Simulation summary

[DFT (PBEsol)] monoclinic SnSi3O8 (C2/m), under biaxial strain of -1% in the (010) plane: static permittivity = 12.8